Computed values

We ran PET-OMAD-S (machine-learned potential) on GaAlSb2 (space group P-4m2) (at 1 GPa) and found that its lowest zone-center optical phonon frequency (negative if imaginary) is 58.94 cm⁻¹. When InO₂PZn₂ (space group No. 139) is calculated with DFT-PBE, the average volume per atom is 15.5 Å³/atom. We ran DFT-PBE on CEuSeZn₂ (space group No. 156) (-2% biaxial strain in the (0001) plane) and found that its total magnetic moment per atom is 1.40 μB/atom. When MgS₂SeZn₂ (space group No. 156) is calculated with DFT (LDA), the hole conductivity effective mass (directional harmonic mean) is 0.332 m_e.